ZnMg2CdS4 in P3m1, no. 156, ordered P3m1 structure with 10% unlike-atom pairs; B3PW91 (remark: doubtful: it includes the strain energy of another functional's geometry); relative energy vs. the P3m1 ordering with 20% heteroatomic pairs 0.765 meV/atom